PBEsol gives a lead-for-indium substitution (site 2 of 3) in Sc5In3N8 (P4mm) (16.7% Pb doping) (remark: doubtful) a net spin moment of the cell of 0.101 μB and a largest spin moment on one atom of 0.022 μB.